DFT results

| crystal | symmetry | method | result |
|---|---|---|---|
| Ba2UVO6 | R-3m | r2SCAN+U | electron density-of-states effective mass 1.5 m₀; effective density of states for electrons at T = 300 K 4.6e+19 per cm³; spacing of the two lowest conduction bands in the spin channel of the CBM 1.02 eV; energy separation to the opposite-spin conduction band minimum 0.90 eV; hole effective mass 2.1 m₀; hole density-of-states effective mass 2.7 m₀ |
| InVO(PO4) | P-1 | r2SCAN+U | electron density-of-states effective mass 5.0 m₀; effective density of states for electrons at T = 300 K 2.8e+20 per cm³; spacing of the two lowest conduction bands in the spin channel of the CBM 0.09 eV; hole effective mass 23 m₀; hole density-of-states effective mass 18 m₀; effective DOS Nv (T = 300 K) 1.8e+21 per cm³ |
| Rb3Ge2TaO8 | P-3m1 | r2SCAN | electron density-of-states effective mass 1.7 m₀; effective density of states for electrons at T = 300 K 5.6e+19 per cm³; energy difference between the first and second conduction bands 0.51 eV; hole effective mass 4.0 m₀; hole density-of-states effective mass 4.8 m₀; effective DOS Nv (T = 300 K) 2.6e+20 per cm³ |
| Rb2MnFeH6 | P-3m1 | r2SCAN | electron density-of-states effective mass 1.7 m₀; effective density of states for electrons at T = 300 K 5.7e+19 per cm³; spacing of the two lowest conduction bands in the spin channel of the CBM 0.16 eV; energy separation to the opposite-spin conduction band minimum 0.05 eV; hole effective mass 8.7 m₀; hole density-of-states effective mass 10 m₀ |
| LiNpSeS | R3m | r2SCAN | electron density-of-states effective mass 0.50 m₀; effective density of states for electrons at T = 300 K 8.9e+18 per cm³; spacing of the two lowest conduction bands in the spin channel of the CBM 0.67 eV; energy separation to the opposite-spin conduction band minimum 0.61 eV; hole effective mass 0.89 m₀; hole density-of-states effective mass 1.9 m₀ |
| ZnGeTeO6 | P312 | r2SCAN | electron density-of-states effective mass 0.29 m₀; effective density of states for electrons at T = 300 K 3.9e+18 per cm³; energy difference between the first and second conduction bands 3.75 eV; hole effective mass 3.8 m₀; hole density-of-states effective mass 13 m₀; effective DOS Nv (T = 300 K) 1.1e+21 per cm³ |
| PH4Br | P4/nmm | r2SCAN+rVV10 | electron density-of-states effective mass 0.75 m₀; effective density of states for electrons at T = 300 K 1.6e+19 per cm³; energy difference between the first and second conduction bands 0.00 eV; hole effective mass 2.4 m₀; hole density-of-states effective mass 4.3 m₀; effective DOS Nv (T = 300 K) 2.2e+20 per cm³ |
| MnCr2VO6 | P1 | r2SCAN+U | electron density-of-states effective mass 2.9 m₀; effective density of states for electrons at T = 300 K 1.2e+20 per cm³; spacing of the two lowest conduction bands in the spin channel of the CBM 0.28 eV; energy separation to the opposite-spin conduction band minimum 0.86 eV; hole effective mass 2.9 m₀; hole density-of-states effective mass 3.3 m₀ |